mBEEF predicts that IrPdSi2 [Pmn21] has a calculated bandgap of 0.00 eV. r²SCAN gives tetragonal Ga4N2PAs [I-42m] a volume per atom of 15.9 Å³/atom. AM05 gives MoIr2Al [P4/mmm] a formation energy from the elements of -0.63 eV atom⁻¹. HSE06+D3(BJ) predicts that rhombohedral CdAsSe3 [R-3] (remark: without LO-TO splitting) has a highest phonon wavenumber at q = 0 (without LO–TO splitting) of 316 cm⁻¹. r²SCAN gives rhombohedral ZnCdMg2O4 [R-3m] (at 10 GPa) a volumetric change of -5.182 %. HSEsol predicts that triclinic Au2SbAsS4 [P1] (biaxially strained by -2% in the (010) plane) has a calculated minimum direct energy gap of 2.208 eV. LDA predicts that tetragonal Ir2RuW [I-4m2] has a density of electronic states g(E) within roughly 0.2 eV on either side of the Fermi level of 0.750 states/eV per atom and a ⟨v_F⟩ of 4.769 10⁵ m/s. GFN1-xTB (tight binding) predicts that Ga5As4Sb [Imm2] (on the lattice of Al5As4Sb) has a frequency of the lowest Γ-point optical mode (negative values denote imaginary frequencies) of -30.63 cm⁻¹. r²SCAN predicts that hexagonal PdTiGe [P-62m] has a density of electronic states g(E) within roughly 0.2 eV on either side of the Fermi level of 0.478 states/eV per atom. PBEsol predicts that rhombohedral GaY2Te [R-3m] has a ρ × λ (directional average) of 22.55 10⁻¹⁶ Ω m², a bulk resistivity × MFP, basal plane of 17.97 10⁻¹⁶ Ω m², a ρ × λ parallel to the c axis of 45.96 10⁻¹⁶ Ω m², a Poisson's ratio (Voigt–Reuss–Hill average) of 0.297, an isotropic aggregate V_P of 4.220 km s⁻¹ and a v_t (polycrystal) of 2.268 km s⁻¹. AM05 gives rhombohedral Ti3S3Se2Te [R3] (+3.6% [0001] uniaxial strain) a density of electronic states g(E) within roughly 0.2 eV on either side of the Fermi level of 0.351 states/eV per atom. PBEsol predicts that trigonal B2NP [P3m1] has a G_Hill of 190.8 GPa, an E_VRH of 444.7 GPa, a C11 of 459.2 GPa, a C12 of 89.33 GPa, a C13 of 62.69 GPa and a C33 of 664.8 GPa. PBEsol+D3(BJ) gives orthorhombic Mg2AsN3 [Cmc21] a hole effective mass (harmonic mean over directions) of 1.266 m_e. M06-2X predicts that orthorhombic GaBP2 [Pmc21] has a calculated minimum direct energy gap of 3.449 eV. r²SCAN gives triclinic In5AlSbAs5 [P1] a volume per atom of 29.0 Å³/atom. r²SCAN predicts that tetragonal indium bismuthide [P4/nmm] has a density of electronic states g(E) within roughly 0.2 eV on either side of the Fermi level of 0.233 states/eV per atom and a ⟨v_F⟩ of 6.125 10⁵ m/s. PBEsol predicts that rhombohedral TiZrZn2O6 [R3] has a formation energy from the elements of -2.51 eV atom⁻¹. PBEsol predicts that SrRhNi [Imma] has a bulk resistivity at room temperature of 24.6 μΩ cm. SOGGA predicts that tetragonal AuCuLu10 [I4/mmm] (+2.4% [001] uniaxial strain) has a density of electronic states g(E) within roughly 0.4 eV on either side of the Fermi level of 1.243 states/eV per atom, a strain energy E_s of 2.447 meV per atom and a tension-positive uniaxial stress of 1.518 GPa. HSE06 gives rhombohedral PtNb3Hf2 [R-3m] (remark: without LO-TO splitting) a highest phonon wavenumber at q = 0 (without LO–TO splitting) of 291 cm⁻¹. PET-OMAD-S (machine-learned potential) gives rhombohedral Cd5SSe2Te2 [R3m] a C44 of 33.46 GPa, a Poisson's ratio (Voigt–Reuss–Hill average) of 0.315, an isotropic aggregate V_P of 3.700 km s⁻¹, a v_t (polycrystal) of 1.925 km s⁻¹ and a Debye temperature from elastic constants of 223.7 K. LDA gives tetragonal AgRh5 [P4/mmm] (at 4 GPa) a calculated bandgap of 0.00 eV. WC predicts that Hf2Bi [I4/mmm] (remark: doubtful: it includes the strain energy of another functional's geometry) has a formation energy from the elements of -0.15 eV atom⁻¹. r²SCAN-L gives hexagonal Al6Ga2Ru [P-62m] a formation energy from the elements of -0.18 eV atom⁻¹. r²SCAN+rVV10 predicts that rhombohedral PbSiC3 [R-3m] has a volume per atom of 15.4 Å³/atom. r²SCAN+SOC gives tetragonal Rh4Cr [I4/m] a net magnetization of 0.35 μB/atom. vdW-DF3-opt2 gives trigonal sodium hexafluorozirconate [P-31m] (remark: doubtful) a hole effective mass (harmonic mean over directions) of 8.397 m_e. PBEsol predicts that monoclinic LaCa4B3O10 [Cm] (at 10 GPa) (remark: without LO-TO splitting) has a highest phonon wavenumber at q = 0 (without LO–TO splitting) of 1371 cm⁻¹. PET-OMAD-S (machine-learned potential) predicts that hexagonal ScCaS2 [P63/mmc] has a C44 of 55.54 GPa, a Poisson's ratio (Voigt–Reuss–Hill average) of 0.261, an isotropic aggregate V_P of 6.657 km s⁻¹, a v_t (polycrystal) of 3.784 km s⁻¹ and a Debye temperature from elastic constants of 467.5 K. rVV10 predicts that monoclinic Bi2S2Te [C2/m] (remark: doubtful: it relaxed to a cell whose proportions differ from the given one's by over 8%) has a hole effective mass (harmonic mean over directions) of 0.587 m_e, a G_Hill of 20.53 GPa, an E_VRH of 52.05 GPa, a C11 of 79.04 GPa and a C12 of 27.47 GPa. LDA predicts that LiHTe [Ama2] (remark: doubtful) has an average electron effective mass of 0.43 m_e. LDA gives rhombohedral BiYCd2O6 [R3] a formation energy from the elements of -1.96 eV atom⁻¹.